Simulation summary

a-InGaZnO4 functionalized with OH at 6.9 groups/nm², surface Ga atom (bonded to 3 O, and to O of the adsorbate; 1.3 Å below the adsorbate-free surface's top heavy atom) beside intact adsorbed O3, surface coverage 0.86 nm⁻² by r²SCAN ΔSCF on r²SCAN+rVV10 geometries (remark: its lab check passed, but had no case like this; one small patch, and a learned potential made the glass; the surface is metastable, as it has a lower form; its calibration, in a metal, may not carry over; a bond of the surface opens) → binding energy E_b of the gallium 2p3/2 level with respect to the vacuum level of the surface without adsorbates (calibrated to one measured line) 1122.18 eV